ZrNb2C2 (Immm); r2SCAN meta-GGA; volume: 14.2 Å³ per atom
Cd<sub>3</sub>HgS<sub>4</sub> (P3m1); DFT (PBEsol); volume: 24.9 Å³ per atom
Y6NbO12 (R-3); HISS; volume: 13.4 Å³ per atom
HfNb<sub>2</sub>Si<sub>2</sub>C<sub>5</sub> (R3m); HSE06 hybrid DFT; volume: 12.9 Å³ per atom
SrSe<sub>2</sub> (C2/c); DFT (PBEsol); volume: 28.2 Å³ per atom
BaCuGa<sub>3</sub> (I4mm); r²SCAN+SOC; volume: 21.3 Å³ per atom
ScNb<sub>2</sub>Si<sub>2</sub> (P4/mbm); HSE12s; volume: 16.2 Å³ per atom
Y<sub>2</sub>Ni<sub>2</sub>CSi<sub>2</sub> (C2/m), P = 1.5 GPa; r2SCAN meta-GGA; volume: 15.3 Å³ per atom